Relaxed structures from a DFT study of Mg on Re's site at the I2 stacking fault on (0001) in Re (P63/mmc)

They can include metastable forms and reference structures, such as a clean host or a free molecule. Learned potentials proposed many of the starting structures, and made any amorphous part.

A guest at one site (MgRe143), relaxed in r2SCAN:
144
Lattice="8.2762 -4.7783 0 0 9.5565 0 -1.3794 -0.7964 26.7764" pbc="T T T"
Re 6.894 -2.384 -0.002
Re 5.522 -0.004 -0.002
Re 2.758 4.784 -0.002
Re 1.382 7.163 -0.002
Re 6.896 -3.982 2.2
Re 2.757 -1.594 2.202
Re 4.135 0.796 2.201
Re 6.895 0.795 2.205
Re -0.002 3.184 2.202
Re 2.757 3.183 2.201
Re 4.136 5.573 2.205
Re -0.001 7.963 2.2
Re 5.515 -1.594 2.254
Re 1.377 0.795 2.268
Re 5.516 3.185 2.256
Re 1.377 5.574 2.254
Re 6.902 -2.391 4.45
Re -0.007 -0.004 4.45
Re 2.769 -0.003 4.45
Re 5.517 0.01 4.448
Re 1.382 2.4 4.45
Re 6.909 2.388 4.45
Re 2.768 4.772 4.448
Re 5.522 4.789 4.45
Re 1.381 7.173 4.45
Re 4.129 -2.39 4.452
Re 4.136 2.388 4.453
Re -0.005 4.771 4.452
Re 5.516 -1.595 6.639
Re 1.377 0.795 6.608
Re 5.516 3.185 6.639
Re 1.376 5.575 6.639
Re 6.896 -3.982 6.72
Re 2.757 -1.593 6.72
Re 4.136 0.795 6.72
Re 6.894 0.796 6.685
Re -0.001 3.184 6.72
Re 2.756 3.184 6.72
Re 4.136 5.572 6.685
Re -0.001 7.963 6.72
Re 4.163 -2.391 8.9
Re 6.905 -2.392 8.92
Re 0.011 0.006 8.874
Re 2.75 0.008 8.872
Re 5.535 -0.017 8.9
Re 1.381 2.377 8.872
Re 4.134 2.387 8.915
Re 6.876 2.385 8.9
Re 0.011 4.801 8.9
Re 2.753 4.802 8.9
Re 5.504 4.762 8.9
Re 1.381 7.176 8.92
Re 6.83 -3.98 11.131
Re 2.786 -1.651 11.132
Re 4.204 0.8 11.129
Re 6.898 0.793 11.147
Re -0.037 3.238 11.132
Re 2.794 3.241 11.129
Re 4.136 5.577 11.147
Re -0.031 7.905 11.131
Re 5.525 -1.598 11.184
Mg 1.38 0.797 11.219
Re 5.506 3.179 11.185
Re 1.379 5.584 11.184
Re 4.091 -0.768 13.349
Re 1.38 3.927 13.349
Re 6.944 4.009 13.348
Re 5.481 -3.167 13.391
Re 6.863 -0.776 13.392
Re 5.556 1.611 13.391
Re 4.173 4.006 13.391
Re -0.002 6.33 13.391
Re 2.759 6.331 13.392
Re 1.379 -0.856 13.47
Re -0.052 1.622 13.47
Re 2.812 1.623 13.473
Re 4.133 -2.384 15.608
Re 6.894 -2.39 15.62
Re 0 0 15.629
Re 2.752 0 15.64
Re 5.507 -0.002 15.617
Re 1.376 2.384 15.64
Re 4.135 2.388 15.613
Re 6.897 2.395 15.619
Re 0.002 4.771 15.608
Re 2.751 4.77 15.617
Re 5.523 4.776 15.619
Re 1.377 7.166 15.62
Re 5.516 -3.185 17.857
Re 1.38 -0.797 17.86
Re 4.146 -0.8 17.871
Re 6.901 -0.792 17.856
Re -0.001 1.594 17.86
Re 2.764 1.596 17.859
Re 5.519 1.593 17.858
Re 1.38 3.991 17.871
Re 4.139 3.983 17.858
Re 6.894 3.98 17.869
Re -0.001 6.369 17.857
Re 2.765 6.372 17.856
Re 4.135 -2.391 20.087
Re 6.892 -2.388 20.07
Re -0.002 -0.001 20.091
Re 2.757 0 20.065
Re 5.515 0 20.067
Re 1.378 2.388 20.065
Re 4.141 2.391 20.093
Re 6.897 2.388 20.066
Re -0.003 4.776 20.087
Re 2.758 4.776 20.067
Re 5.516 4.779 20.066
Re 1.378 7.163 20.07
Re 5.521 -3.185 22.316
Re 1.385 -0.797 22.319
Re 4.141 -0.791 22.313
Re 6.895 -0.797 22.318
Re 0.002 1.598 22.319
Re 2.759 1.593 22.319
Re 5.524 1.593 22.317
Re 1.385 3.982 22.313
Re 4.142 3.987 22.317
Re 6.896 3.982 22.315
Re 0.003 6.374 22.316
Re 2.757 6.37 22.318
Re 4.136 -2.39 24.512
Re 6.895 -2.391 24.547
Re -0.002 -0.001 24.508
Re 5.515 -0.001 24.545
Re 4.137 2.388 24.51
Re 6.895 2.387 24.55
Re -0.002 4.777 24.512
Re 2.756 4.777 24.545
Re 5.515 4.778 24.55
Re 1.377 7.167 24.547
Re 2.756 -0.001 24.551
Re 1.377 2.388 24.551
Re 2.767 -3.18 26.77
Re -1.371 -0.792 26.768
Re 1.377 -0.792 26.769
Re 0.003 1.588 26.769
Re 2.766 1.597 26.771
Re 5.515 1.597 26.772
Re -1.371 3.986 26.77
Re 4.14 3.977 26.772

A guest at one site (MgRe143), relaxed in r2SCAN:
144
Lattice="8.2762 -4.7783 0 0 9.5565 0 -1.3794 -0.7964 26.7764" pbc="T T T"
Re 4.14 -2.389 0.021
Re 0.002 0.001 0.037
Re 4.139 2.39 0.022
Re 0.001 4.78 0.021
Re 6.886 -3.979 2.222
Re 2.753 -1.593 2.219
Re 5.521 -1.593 2.223
Re 1.386 0.8 2.22
Re 4.135 0.788 2.223
Re 6.889 0.799 2.222
Re -0.003 3.18 2.219
Re 2.75 3.186 2.223
Re 5.518 3.186 2.22
Re 1.381 5.578 2.223
Re 4.137 5.567 2.222
Re -0.003 7.953 2.222
Re 4.132 -2.384 4.426
Re 0.001 0 4.353
Re 4.146 2.394 4.427
Re 0.002 4.771 4.426
Re 6.899 -2.39 4.485
Re 2.758 0.002 4.485
Re 5.519 0.002 4.457
Re 1.38 2.388 4.485
Re 6.9 2.392 4.485
Re 2.761 4.779 4.457
Re 5.522 4.78 4.485
Re 1.38 7.169 4.485
Re 6.904 -3.987 6.654
Re 2.761 -1.594 6.704
Re 5.507 -1.593 6.677
Re 1.37 0.791 6.653
Re 4.143 0.802 6.677
Re 6.899 0.787 6.677
Re 0 3.189 6.704
Re 2.766 3.187 6.677
Re 5.512 3.182 6.702
Re 1.374 5.565 6.677
Re 4.131 5.581 6.677
Re -0.001 7.973 6.654
Re 4.124 -2.378 8.923
Re 6.852 -2.369 8.894
Re 2.802 0.034 8.894
Re 5.522 0.001 8.908
Re 6.908 2.342 8.892
Re 1.431 2.41 8.894
Re 4.158 2.401 8.922
Re 0.002 4.761 8.923
Re 2.762 4.781 8.908
Re 5.482 4.812 8.892
Re 1.375 7.118 8.894
Mg 0.003 0.002 8.981
Re 2.723 -1.57 11.132
Re 0.002 3.143 11.132
Re 5.552 3.205 11.133
Re 6.856 -3.958 11.223
Re 5.495 -1.581 11.158
Re 1.423 0.821 11.225
Re 4.161 0.809 11.158
Re 6.897 0.771 11.157
Re 2.782 3.199 11.158
Re 1.378 5.55 11.158
Re 4.116 5.588 11.157
Re 0 7.917 11.223
Re 5.513 -3.183 13.381
Re 1.389 -0.801 13.412
Re 4.135 -0.799 13.369
Re 6.904 -0.8 13.358
Re 0.001 1.604 13.412
Re 2.765 1.596 13.373
Re 5.518 1.599 13.37
Re 1.376 3.98 13.369
Re 4.144 3.979 13.37
Re 6.889 3.977 13.396
Re 0 6.366 13.381
Re 2.76 6.379 13.358
Re 4.135 -2.392 15.639
Re 6.893 -2.387 15.631
Re -0.003 -0.002 15.638
Re 2.758 0.002 15.63
Re 5.517 -0.001 15.631
Re 1.381 2.387 15.63
Re 4.134 2.387 15.639
Re 6.896 2.389 15.629
Re -0.004 4.777 15.639
Re 2.757 4.778 15.631
Re 5.517 4.777 15.629
Re 1.38 7.163 15.631
Re 5.521 -3.186 17.837
Re 1.382 -0.796 17.839
Re 4.143 -0.796 17.838
Re 0.002 1.595 17.839
Re 5.516 1.592 17.836
Re 1.382 3.986 17.838
Re 4.137 3.981 17.836
Re 0.001 6.374 17.837
Re 6.899 -0.794 17.859
Re 2.758 1.592 17.862
Re 6.897 3.982 17.864
Re 2.762 6.372 17.859
Re 4.138 -2.389 20.082
Re 6.895 -2.394 20.083
Re 0.002 0.001 20.076
Re 2.756 -0.005 20.083
Re 5.512 0.001 20.083
Re 1.373 2.389 20.083
Re 4.141 2.391 20.081
Re 6.895 2.384 20.084
Re 0 4.778 20.082
Re 2.757 4.773 20.083
Re 5.512 4.779 20.084
Re 1.374 7.168 20.083
Re 5.519 -3.186 22.32
Re 1.38 -0.795 22.322
Re 4.14 -0.796 22.315
Re 6.899 -0.796 22.285
Re 0.002 1.593 22.322
Re 2.76 1.593 22.286
Re 5.519 1.594 22.32
Re 1.381 3.983 22.315
Re 4.14 3.982 22.32
Re 6.898 3.983 22.277
Re 0.001 6.372 22.32
Re 2.76 6.373 22.285
Re 4.131 -2.394 24.54
Re 6.894 -2.385 24.542
Re -0.008 -0.004 24.54
Re 2.756 0.002 24.539
Re 5.517 -0.005 24.54
Re 1.38 2.385 24.539
Re 4.128 2.384 24.544
Re 6.893 2.392 24.538
Re -0.008 4.774 24.54
Re 2.755 4.781 24.54
Re 5.518 4.773 24.538
Re 1.382 7.162 24.542
Re 5.52 -3.184 26.75
Re 1.382 -0.796 26.75
Re 0.001 1.595 26.75
Re 5.518 1.594 26.749
Re 4.14 3.982 26.749
Re 0.003 6.372 26.75
Re 4.14 -0.795 26.76
Re 1.381 3.983 26.76

A guest at one site (MgRe143), relaxed in r2SCAN:
144
Lattice="8.2762 -4.7783 0 0 9.5565 0 -1.3794 -0.7964 26.7764" pbc="T T T"
Re 1.376 0.794 2.145
Re 5.52 -1.597 2.208
Re 6.895 0.795 2.231
Re 5.51 3.181 2.207
Re 1.377 5.579 2.208
Re 4.136 5.573 2.231
Re 6.895 -3.984 2.253
Re 2.756 -1.593 2.253
Re 4.135 0.794 2.254
Re -0.002 3.183 2.253
Re 2.755 3.184 2.254
Re -0.003 7.963 2.253
Re 4.152 -2.392 4.446
Re 0 0 4.408
Re 2.76 0.002 4.409
Re 5.529 -0.008 4.448
Re 1.382 2.389 4.409
Re 6.886 2.385 4.447
Re 0.004 4.791 4.446
Re 2.758 4.792 4.448
Re 5.509 4.771 4.447
Re 6.901 -2.391 4.475
Re 4.139 2.39 4.472
Re 1.38 7.172 4.475
Re 6.856 -4.016 6.686
Re 2.804 -1.61 6.686
Re 5.541 -1.609 6.7
Mg 1.376 0.795 6.678
Re 4.172 0.762 6.686
Re 6.894 0.794 6.687
Re 0.007 3.233 6.686
Re 2.746 3.232 6.686
Re 5.489 3.169 6.701
Re 1.377 5.603 6.7
Re 4.135 5.574 6.687
Re -0.05 7.946 6.686
Re 4.15 -2.39 8.913
Re 6.912 -2.395 8.896
Re 5.528 -0.006 8.913
Re 4.129 2.384 8.899
Re 6.89 2.387 8.913
Re 0.005 4.789 8.913
Re 2.759 4.79 8.913
Re 5.512 4.773 8.913
Re 1.381 7.184 8.896
Re -0.001 0 8.952
Re 2.761 0.002 8.953
Re 1.382 2.391 8.953
Re 6.897 -3.984 11.141
Re 2.759 -1.591 11.141
Re 4.137 0.796 11.142
Re 0.002 3.185 11.141
Re 2.757 3.185 11.142
Re -0.001 7.965 11.141
Re 5.528 -1.599 11.159
Re 1.38 0.797 11.226
Re 6.897 0.797 11.161
Re 5.507 3.18 11.159
Re 1.379 5.586 11.159
Re 4.139 5.575 11.161
Re 5.517 -3.186 13.384
Re 1.379 -0.801 13.384
Re 4.139 -0.797 13.376
Re 6.898 -0.795 13.382
Re -0.004 1.595 13.384
Re 2.764 1.596 13.386
Re 5.518 1.592 13.383
Re 1.38 3.983 13.376
Re 4.138 3.983 13.383
Re 6.896 3.982 13.375
Re 0 6.371 13.384
Re 2.761 6.371 13.382
Re 4.136 -2.39 15.633
Re 6.892 -2.388 15.629
Re -0.002 -0.001 15.633
Re 2.757 -0.001 15.622
Re 5.515 -0.003 15.625
Re 1.378 2.388 15.622
Re 4.139 2.39 15.639
Re 6.894 2.389 15.624
Re -0.002 4.777 15.633
Re 2.755 4.777 15.625
Re 5.516 4.776 15.624
Re 1.378 7.162 15.629
Re 5.52 -3.185 17.843
Re 1.382 -0.796 17.845
Re 4.14 -0.793 17.846
Re 6.898 -0.796 17.847
Re 0.002 1.595 17.845
Re 2.76 1.593 17.847
Re 5.521 1.593 17.845
Re 1.383 3.982 17.846
Re 4.14 3.985 17.845
Re 6.897 3.982 17.849
Re 0.001 6.373 17.843
Re 2.76 6.372 17.847
Re 4.138 -2.391 20.068
Re 6.896 -2.391 20.089
Re -0.001 0 20.063
Re 2.757 -0.001 20.09
Re 5.516 -0.002 20.084
Re 1.378 2.388 20.09
Re 4.137 2.389 20.068
Re 6.895 2.388 20.089
Re -0.002 4.779 20.068
Re 2.756 4.778 20.084
Re 5.516 4.777 20.089
Re 1.378 7.168 20.089
Re 5.517 -3.182 22.311
Re 1.38 -0.793 22.303
Re 4.142 -0.798 22.307
Re 6.903 -0.793 22.305
Re 0.003 1.591 22.303
Re 2.765 1.596 22.306
Re 5.517 1.595 22.307
Re 1.38 3.986 22.307
Re 4.14 3.98 22.307
Re 6.902 3.985 22.301
Re 0.003 6.369 22.311
Re 2.765 6.375 22.305
Re 6.894 -2.391 24.53
Re 2.757 0 24.529
Re 5.515 -0.002 24.534
Re 1.378 2.387 24.529
Re 6.894 2.387 24.529
Re 2.755 4.777 24.534
Re 5.514 4.777 24.529
Re 1.376 7.165 24.53
Re 4.135 -2.391 24.563
Re -0.003 -0.002 24.578
Re 4.136 2.388 24.563
Re -0.003 4.776 24.563
Re 5.522 -3.185 26.76
Re 1.389 -0.798 26.764
Re 4.141 -0.79 26.765
Re 6.895 -0.799 26.768
Re 0.004 1.602 26.764
Re 2.76 1.593 26.764
Re 5.525 1.593 26.765
Re 1.386 3.981 26.765
Re 4.142 3.988 26.765
Re 6.893 3.98 26.767
Re 0.003 6.375 26.76
Re 2.756 6.371 26.768

A guest at one site (MgRe143), relaxed in r2SCAN:
144
Lattice="8.2762 -4.7783 0 0 9.5565 0 -1.3794 -0.7964 26.7764" pbc="T T T"
Re 6.906 -2.391 0.014
Re 4.137 2.388 0.01
Re 1.382 7.176 0.014
Re 6.857 -4.021 2.227
Re 2.804 -1.606 2.228
Re 5.54 -1.609 2.225
Mg 1.376 0.794 2.219
Re 4.17 0.758 2.228
Re 6.895 0.793 2.228
Re 0.011 3.231 2.228
Re 2.742 3.232 2.228
Re 5.488 3.168 2.226
Re 1.376 5.602 2.225
Re 4.134 5.575 2.228
Re -0.054 7.949 2.227
Re 6.905 -2.393 4.438
Re 4.135 2.388 4.441
Re 1.38 7.176 4.438
Re 4.151 -2.391 4.463
Re 0.003 0.002 4.497
Re 2.757 0.004 4.497
Re 5.527 -0.009 4.462
Re 1.382 2.386 4.497
Re 6.886 2.386 4.462
Re 0.005 4.79 4.463
Re 2.756 4.791 4.462
Re 5.51 4.771 4.462
Re 6.895 -3.987 6.665
Re 2.758 -1.593 6.665
Re 5.523 -1.598 6.702
Re 4.135 0.792 6.666
Re 6.896 0.795 6.689
Re -0.001 3.185 6.665
Re 2.753 3.185 6.666
Re 5.507 3.18 6.702
Re 1.378 5.582 6.702
Re 4.136 5.574 6.689
Re -0.005 7.964 6.665
Re 1.377 0.795 6.773
Re 4.138 -2.389 8.912
Re 6.901 -2.389 8.914
Re -0.005 -0.003 8.915
Re 2.767 -0.003 8.916
Re 5.519 0.004 8.912
Re 1.381 2.398 8.916
Re 4.139 2.39 8.914
Re 6.902 2.389 8.912
Re 0 4.778 8.912
Re 2.763 4.777 8.912
Re 5.52 4.783 8.912
Re 1.382 7.171 8.914
Re 5.516 -1.591 11.143
Re 1.379 0.796 11.13
Re 5.518 3.186 11.144
Re 1.38 5.573 11.143
Re 6.894 -3.983 11.167
Re 2.759 -1.594 11.169
Re 4.14 0.797 11.167
Re 6.897 0.795 11.16
Re 0 3.186 11.169
Re 2.76 3.186 11.167
Re 4.137 5.575 11.16
Re -0.002 7.962 11.167
Re 5.517 -3.183 13.375
Re 1.379 -0.794 13.378
Re 4.14 -0.796 13.379
Re 6.895 -0.799 13.379
Re 0.002 1.591 13.378
Re 2.759 1.593 13.379
Re 5.52 1.595 13.377
Re 1.381 3.984 13.379
Re 4.141 3.983 13.377
Re 6.894 3.981 13.381
Re 0.002 6.369 13.375
Re 2.756 6.371 13.379
Re 4.137 -2.391 15.623
Re 6.897 -2.391 15.631
Re -0.002 -0.001 15.619
Re 2.758 -0.002 15.633
Re 5.516 0 15.628
Re 1.377 2.389 15.633
Re 4.135 2.387 15.622
Re 6.896 2.388 15.632
Re -0.003 4.778 15.623
Re 2.758 4.777 15.628
Re 5.516 4.778 15.632
Re 1.378 7.168 15.631
Re 5.518 -3.182 17.848
Re 1.381 -0.793 17.841
Re 4.142 -0.797 17.843
Re 6.9 -0.794 17.841
Re 0.004 1.592 17.841
Re 2.763 1.595 17.844
Re 5.518 1.594 17.843
Re 1.381 3.985 17.843
Re 4.14 3.982 17.843
Re 6.899 3.983 17.838
Re 0.003 6.37 17.848
Re 2.762 6.373 17.841
Re 4.136 -2.39 20.093
Re 6.895 -2.39 20.073
Re -0.002 -0.001 20.11
Re 2.759 0 20.072
Re 5.517 -0.001 20.078
Re 1.379 2.389 20.072
Re 4.137 2.388 20.093
Re 6.895 2.388 20.073
Re -0.002 4.777 20.093
Re 2.757 4.778 20.078
Re 5.516 4.777 20.073
Re 1.378 7.167 20.073
Re 5.521 -3.183 22.298
Re 1.387 -0.797 22.303
Re 4.14 -0.791 22.304
Re 6.897 -0.798 22.307
Re 0.004 1.6 22.303
Re 2.761 1.594 22.302
Re 5.524 1.594 22.304
Re 1.385 3.981 22.304
Re 4.142 3.987 22.304
Re 6.895 3.981 22.306
Re 0.004 6.373 22.298
Re 2.758 6.372 22.307
Re 4.141 -2.393 24.533
Re -0.002 -0.001 24.47
Re 5.515 -0.002 24.54
Re 4.129 2.384 24.532
Re -0.002 4.783 24.533
Re 2.756 4.777 24.54
Re 6.895 -2.392 24.564
Re 2.755 -0.003 24.564
Re 1.375 2.387 24.564
Re 6.893 2.389 24.564
Re 5.515 4.775 24.564
Re 1.376 7.167 24.564
Re 1.384 -0.794 26.726
Re 0.004 1.596 26.726
Re 6.895 3.981 26.724
Re 2.772 -3.188 26.76
Re 4.151 -0.804 26.762
Re 5.508 1.588 26.763
Re -1.375 3.995 26.76
Re 1.38 3.997 26.762
Re 4.13 3.976 26.763

A guest at one site (MgRe143), relaxed in r2SCAN:
144
Lattice="8.2762 -4.7783 0 0 9.5565 0 -1.3794 -0.7964 26.7764" pbc="T T T"
Re 4.117 -2.373 -0.001
Mg 0.004 0.002 0.005
Re 4.168 2.407 -0.001
Re 0.004 4.752 -0.001
Re 2.749 -1.59 2.205
Re 5.505 -1.59 2.237
Re 4.147 0.801 2.234
Re 6.897 0.783 2.234
Re -0.003 3.176 2.205
Re 2.767 3.191 2.234
Re 5.519 3.187 2.211
Re 1.376 5.562 2.237
Re 4.126 5.581 2.234
Re 6.892 -3.983 2.273
Re 1.382 0.798 2.275
Re -0.004 7.96 2.273
Re 6.9 -2.389 4.436
Re 2.759 0.002 4.435
Re 1.382 2.388 4.435
Re 6.9 2.39 4.435
Re 5.52 4.78 4.435
Re 1.381 7.17 4.436
Re 4.134 -2.385 4.46
Re -0.001 0 4.521
Re 5.519 0.001 4.458
Re 4.145 2.393 4.46
Re 0.001 4.773 4.46
Re 2.76 4.779 4.458
Re 6.891 -3.981 6.695
Re 2.757 -1.595 6.701
Re 5.517 -1.594 6.691
Re 1.381 0.797 6.691
Re 4.135 0.792 6.694
Re 6.893 0.797 6.694
Re -0.003 3.185 6.701
Re 2.754 3.185 6.694
Re 5.514 3.183 6.697
Re 1.378 5.575 6.691
Re 4.137 5.571 6.694
Re -0.002 7.958 6.695
Re 4.14 -2.388 8.901
Re 6.899 -2.387 8.912
Re 0.001 0.001 8.887
Re 2.761 0.001 8.913
Re 5.519 0 8.909
Re 1.381 2.39 8.913
Re 4.139 2.39 8.9
Re 6.897 2.39 8.913
Re 0.002 4.78 8.901
Re 2.76 4.78 8.909
Re 5.518 4.778 8.913
Re 1.382 7.168 8.912
Re 6.897 -3.982 11.161
Re 2.759 -1.592 11.155
Re 5.516 -1.595 11.161
Re 1.379 0.796 11.164
Re 4.138 0.795 11.159
Re 6.896 0.797 11.16
Re 0.001 3.185 11.155
Re 2.757 3.186 11.159
Re 5.513 3.183 11.156
Re 1.377 5.575 11.161
Re 4.138 5.573 11.16
Re 0 7.964 11.161
Re 5.519 -3.188 13.384
Re 1.38 -0.796 13.385
Re 4.138 -0.797 13.38
Re 6.897 -0.797 13.368
Re 0.001 1.593 13.385
Re 2.759 1.593 13.369
Re 5.518 1.593 13.384
Re 1.379 3.982 13.38
Re 4.139 3.982 13.384
Re 6.895 3.981 13.361
Re -0.002 6.374 13.384
Re 2.758 6.372 13.368
Re 4.135 -2.392 15.625
Re 6.894 -2.387 15.627
Re -0.004 -0.002 15.622
Re 2.756 0.001 15.625
Re 5.517 -0.002 15.625
Re 1.379 2.386 15.625
Re 4.131 2.385 15.626
Re 6.894 2.391 15.622
Re -0.004 4.777 15.625
Re 2.757 4.779 15.625
Re 5.518 4.775 15.622
Re 1.38 7.164 15.627
Re 5.521 -3.184 17.833
Re 1.382 -0.795 17.833
Re 4.14 -0.796 17.841
Re 0.002 1.594 17.833
Re 5.518 1.594 17.833
Re 1.381 3.984 17.841
Re 4.139 3.982 17.833
Re 0.003 6.373 17.833
Re 6.899 -0.795 17.864
Re 2.76 1.593 17.863
Re 6.899 3.983 17.882
Re 2.761 6.372 17.864
Re 4.14 -2.389 20.078
Re 6.894 -2.393 20.073
Re 0.006 0.003 20.078
Re 2.756 -0.006 20.076
Re 5.512 0.002 20.075
Re 1.373 2.389 20.076
Re 4.139 2.389 20.075
Re 6.895 2.381 20.075
Re 0.001 4.78 20.078
Re 2.758 4.772 20.075
Re 5.509 4.78 20.075
Re 1.374 7.167 20.073
Re 6.898 3.983 22.222
Re 5.521 -3.185 22.335
Re 1.382 -0.792 22.335
Re 4.14 -0.795 22.311
Re 6.898 -0.803 22.291
Re 0.005 1.592 22.335
Re 2.769 1.599 22.291
Re 5.523 1.594 22.334
Re 1.381 3.983 22.311
Re 4.142 3.986 22.334
Re 0.002 6.374 22.335
Re 2.754 6.376 22.291
Re 4.125 -2.389 24.531
Re -0.003 -0.002 24.5
Re 2.766 0.006 24.535
Re 5.519 -0.013 24.535
Re 1.389 2.392 24.535
Re 6.893 2.392 24.502
Re -0.006 4.766 24.531
Re 2.748 4.787 24.535
Re 5.518 4.774 24.502
Re 6.895 -2.396 24.56
Re 4.137 2.388 24.554
Re 1.372 7.169 24.56
Re 5.474 -3.172 26.766
Re 1.418 -0.756 26.767
Re 4.143 -0.796 26.768
Re 5.536 1.548 26.767
Re 0.054 1.606 26.767
Re 1.382 3.986 26.768
Re 4.108 4.021 26.767
Re -0.01 6.326 26.766
